{"compound": "BP (F-43m) with 3.12% of the B atoms replaced by Be (1.3×10²¹ cm⁻³)", "system": "periodic charge-neutral doping, pristine r2SCAN lattice constants, SOC not included", "method": "TASK on r2SCAN geometries", "remark": "the same calculation in HSE06 missed its lab check", "m_opt (pristine host, rigid-band model, equal hole density) [m_e]": 0.374, "rigid-band unscreened plasma energy of the pristine host at equal hole density [eV]": 2.22}
{"compound": "Zr2Al2O7 with an amorphous structure", "system": "one Kr atom, single-cell bottleneck, center-to-nearest-atom distance 0.98 Å in the pristine glass, closest approach 2.47 Å between Kr and O, evaluated at the transition state", "method": "r2SCAN+rVV10", "remark": "a learned potential made the glass; bonds of the glass change; what the saddle joins is unconfirmed; the barrier is only a lower bound for its path; a lower path may be missing", "krypton partial charge from Bader analysis [e]": 0.04, "maximum displacement d_max of any glass atom [Å]": 2.47, "energy cost of deforming the glass [eV]": 3.73}
{"compound": "otherwise clean GaP(001) with the 2×4 mixed-dimer reconstruction", "system": "reaction C2H5* + H* → C2H6(g) (recombinative desorption) at the two atoms of one dimer (Ga-C2H5 and P-H), cell area 2.36 nm²", "method": "r2SCAN+rVV10", "remark": "the surface rearranged as it relaxed; charges from the smooth valence density", "Bader partial charge q of the Ga reaction center in the transition state [e]": 0.54, "Bader partial charge q of the P reaction center in the transition state [e]": -0.73, "Bader partial charge q of the H reaction center in the transition state [e]": 0.08, "Bader partial charge q of the C reaction center in the transition state [e]": -0.29}
{"compound": "(NH2 + H)/Si(100)-(2×1) (one pair per dimer, all NH2 on one side of the row)", "system": "N atom (bonded to 3 Si of the surface) of reacted NF3 (split into N (on Si) and 3 × F (on Si)), surface coverage 0.85 nm⁻²", "method": "PBEsol ΔSCF on r2SCAN+rVV10 geometries", "remark": "not checked against measurements; other products may be lower", "N 1s CLS relative to N coordinated to 3 F in an isolated NF3 molecule [eV]": -12.72}
{"compound": "hydroxylated monoclinic ZrO2(-111), with 4.5 bridging OH per nm²", "system": "O atom (in C4H13HfN2O; bonded to H and Hf, and to Zr of the surface) of the adsorbed product of the step O-Hf(NMe2)3* + H2O → O-Hf(NMe2)2(OH)* + HNMe2 (earlier: Hf(NMe2)4 binds at O-H and loses NMe2 as HNMe2), coverage 0.75 per nm²", "method": "r2SCAN ΔSCF on r2SCAN+rVV10 geometries", "remark": "its lab check passed, but had no case like this; the product may have lower forms", "O 1s binding energy (referenced to the vacuum level of the adsorbate-free surface, calibrated to one measured line) [eV]": 536.85, "O 1s binding energy shift relative to the substrate peak [eV]": 2.18, "initial-state O 1s chemical shift referenced to the substrate signal [eV]": 1.01, "final-state contribution to the O 1s core-level shift relative to the substrate peak [eV]": 1.17}
{"compound": "Si-N bond breaking by HF(aq) plus H3O⁺(aq) in SiCN modeled as a SiF3-N(CH3)SiH3 cluster", "system": "3 more waters included explicitly, 1 mol dm⁻³ etchant with its components already associated, proceeds associatively", "method": "ωB97M-V/SMD//B3LYP-D4", "remark": "this method missed its lab check", "electronic energy of the pre-reaction complex with respect to the separated reactants [kJ mol⁻¹]": -22.2, "Eel(TS1) − Eel(separated reactants) for Si–F bond formation with H transfer [kJ mol⁻¹]": -18.4, "first-intermediate (adduct) electronic energy relative to the free reactants [kJ mol⁻¹]": -54.0, "ΔE_elec of the H-transfer transition state TS2 vs. separated reactants [kJ mol⁻¹]": -52.6, "electronic energy of the adduct intermediate IM2 with respect to the separated reactants [kJ mol⁻¹]": -106.1, "E_elec(PC) rel. to isolated reactants [kJ mol⁻¹]": -156.2}
{"compound": "SiHCl3* decomposition to SiHCl2* + Cl* over Co/Si-terminated CoSi(100) with 13.7 atoms/nm² of predeposited silicon", "system": "supercell area of 1.17 nm²", "method": "RPBE//rev-vdW-DF2", "remark": "the saddle is mainly another motion than the bond's breaking", "ETS − E(separately adsorbed products) [eV]": 2.24, "transition-state energy relative to the gas-phase reactant [eV]": 1.18}
{"compound": "α-cristobalite SiO2(101) at a hydroxyl coverage of 4.9 nm⁻² (one OH per silanol Si)", "system": "reaction O-Si(SiCl3)Cl2* + tBuOH → O-Si(SiCl3)Cl(OtBu)* + HCl (co-reactant's ligand exchange; following O-H* + Si2Cl6 → O-Si(SiCl3)Cl2* + HCl; the grafted Si is bonded to one O of the surface; SiCl3 = trichlorosilyl), cell area 1.63 nm²", "method": "HSE06-D3(BJ)//r2SCAN+rVV10 with a ωB97M-V cluster correction", "remark": "not checked against measurements", "E(pre-reaction complex) − E(surface) − E(gas-phase reactant) [eV]": -0.86, "ΔE_rxn (separated reactants → separated products) [eV]": -0.36, "energy of the adsorbed products relative to the separated reactants, prior to desorption [eV]": -0.80, "energy cost of releasing the product molecule from the surface into the gas phase [eV]": 0.44}
{"compound": "Lu2Au2In", "space_group": "P4/mbm", "system": "(111) top surface, current along [10-1], single crystal with fully diffuse surfaces", "method": "RPBE + a Boltzmann size-effect model", "remark": "not checked against measurements; its bulk resistivity comes from a calculation that missed its lab check; the phonons aren't converged; the lattice has imaginary phonons at 295 K in one or more functionals", "resistivity at 295 K for a film thickness of 5 nm [micro-ohm cm]": 76.2, "resistivity at 295 K for a film thickness of 10 nm [micro-ohm cm]": 62.1, "resistivity at 295 K for a film thickness of 20 nm [micro-ohm cm]": 55.3}
{"compound": "polar Pca2_1 HfO2(001) slab between the (110) faces of two tungsten electrodes shorted together", "system": "8 cation planes thick, bcc W strained to fit the film, abrupt single-domain model, polarization counted from cubic fluorite, with 1/2 N added for each outermost cation at its top interface, polarized away from the top interface", "method": "PBEsol on r2SCAN+rVV10 geometries", "remark": "not checked against measurements", "E⊥ in the film (normal to the film plane, negative if opposing P) [MV/cm]": 2.2}
{"compound": "clean (100)-oriented TiN surface", "system": "Sn atom (bonded to 4 N) of intact adsorbed Sn(NMe2)4, surface coverage 0.86 nm⁻²", "method": "PBEsol ΔSCF on r2SCAN+rVV10 geometries", "remark": "its lab check passed, but had no case like this; its calibration, in a metal, may not carry over; at best metastable, as a reacted form is lower", "Sn 3d5/2 binding energy (referenced to the Fermi level, calibrated to one measured line) [eV]": 486.68}
{"compound": "interstitial H near the Si2N2O/Si(001) interface", "system": "d = 0.8 Å from interface 1 into a-Si2N2O, bonding: 1 Si (q = +1), 1 Si (q = -1)", "method": "HSE06", "remark": "one site in one model; shallow levels aren't counted; includes a wider rearrangement of the stack", "stable charge state q for EF = EV (Si) [e]": 1, "equilibrium defect charge for the Fermi level at EC of Si [e]": -1}
{"compound": "4H-silicon carbide", "system": "Cl at the C position complexed with Be at the Si position (Cl_C–Be_Si), hk configuration, C(h) and Si(k) sites, total magnetic moment 1 μ_B for q = 0 and 0 μ_B for q = -1", "method": "DD-r2SCAN", "remark": "depends on the cell's size; such values missed their lab check", "energy released on relaxing charge state 0 from the equilibrium geometry of charge state -1 to its own [eV]": 0.58, "S (q = 0, from the q = -1 geometry)": 9.0, "ħΩ (charge 0, 0/-1 configuration coordinate) [meV]": 60, "energy released on relaxing charge state -1 from the equilibrium geometry of charge state 0 to its own [eV]": 0.45, "S (q = -1, from the q = 0 geometry)": 6.6, "ħΩ (charge -1, 0/-1 configuration coordinate) [meV]": 61}
{"compound": "(50-53) twin boundary in TaN with the WC structure", "method": "PBEsol", "remark": "not checked against measurements; a lower structure may exist; the cut leaves faces that lie above the crystal's plain ones", "separation energy [J/m²]": 4.13}
{"compound": "amorphous Al2O3 with 7.2 OH/nm²", "system": "band of the antisymmetric Al-O stretch of O bonded to three Al and Hf (mixed with the motion of the slab's own bonds; one mode per cell) at the reacting site after the step O-H* + HfCl4 → O-HfCl3* + HCl, 1.1 nm² surface cell", "method": "PBEsol", "remark": "such values missed their lab check in r2SCAN+rVV10; one small patch, and a learned potential made the glass; other bonds also changed, which the equation doesn't show; the product may have lower forms", "harmonic normal-mode frequency [cm⁻¹]": 729}
{"compound": "cubic vanadium carbide (VC)", "space_group": "Fm-3m", "system": "interstitial O diffusion, host C pushed off its site and replaced by O in the relaxed initial state", "method": "PBEsol on rescaled r2SCAN geometries", "remark": "not checked against measurements; run without spin, though r2SCAN would give the crystal moments; a lower path may have been missed", "Em (3D diffusion, without ZPE) [eV]": 3.83, "3D diffusion barrier with r2SCAN zero-point correction [eV]": 3.83}